First-principles data

CoAl4 (space group I4/mmm) | DFT (PBEsol) | (ρλ)_c 10.80 10⁻¹⁶ Ω m²
γ-CuTi-type TiAg | DFT (PBEsol) | (ρλ)_c 18.65 10⁻¹⁶ Ω m²